monoclinic GaLaPd (No. 12); PBEsol; ρ(300 K): 49 μΩ·cm
monoclinic PtS₂SnTe₂ (No. 10), -2.4% uniaxial strain along [100]; r²SCAN+D3(BJ); V/N: 25 Å³/atom
monoclinic CH₄ (No. 15); rVV10; V/N: 9 Å³/atom
hexagonal AsLiSr (No. 187); PBEsol; enthalpy of formation: -0.9 eV/atom